[DFT-r2SCAN] C14 ScMn2 in P63/mmc, no. 194: atomisation energy per atom = 3.62 eV per atom
[DFT-r2SCAN] Ni: atomisation energy per atom = 4.63 eV per atom [observed: cohesive energy = 4.46 eV per atom (heat of atomization)]
[RPA] orthorhombic CaBr2, after r2SCAN+rVV10 structural relaxation: atomisation energy per atom = 3.61 eV per atom [observed: cohesive energy = 3.76 eV per atom (heats of formation)]
[DFT-r2SCAN] V2C in Pbcn: atomisation energy per atom = 6.22 eV per atom
[r2SCAN+rVV10] YCu2 in Imma, no. 74: atomisation energy per atom = 4.44 eV per atom
[DFT-r2SCAN] hexagonal LuMnO3 in P63cm, no. 185: atomisation energy per atom = 6.21 eV per atom
[DFT-r2SCAN] rock-salt AgBr in Fm-3m, no. 225: atomisation energy per atom = 2.56 eV per atom [observed: cohesive energy = 477 kJ/mol, or 2.47 eV per atom (heats of formation)]
[DFT-r2SCAN] LiBaB9O15 in R-3c: atomisation energy per atom = 6.59 eV per atom
[DFT-r2SCAN] KGaSnSe4 in I222, no. 23: atomisation energy per atom = 3.28 eV per atom
[DFT-r2SCAN] wolframite-type MgWO4: atomisation energy per atom = 6.15 eV per atom
[RPA] B2 ZrRu in Pm-3m, no. 221, geometry: r2SCAN: atomisation energy per atom = 6.95 eV per atom
[diffusion Monte Carlo] As2O5 in P212121, no. 19, geometry: r2SCAN: atomisation energy per atom = 4.14 eV per atom [observed: cohesive energy = 4.32 eV per atom]
[DFT-r2SCAN] tetragonal TlInTe2: atomisation energy per atom = 2.75 eV per atom
[RPA] AsI3 in R-3, no. 148, after r2SCAN+rVV10 structural relaxation: atomisation energy per atom = 1.78 eV per atom [observed: cohesive energy = 1.76 eV per atom (heats of formation)]
[r2SCAN+rVV10] LiLuF4 in I41/a, no. 88: atomisation energy per atom = 5.67 eV per atom
[DFT-r2SCAN] CaF2 in Fm-3m, no. 225: atomisation energy per atom = 5.53 eV per atom [observed: cohesive energy = 1548 kJ/mol]